{"formula": "alpha-Mg2C3", "case": "Al_C defect, site 2a: 0 0 0", "xc": "r²SCAN with HSE06 band edges", "remark": "further charges may be stable", "number of unpaired electrons (q = +3)": 0.00, "number of unpaired electrons (q = +2)": 1, "number of unpaired electrons (q = -1)": 0.00}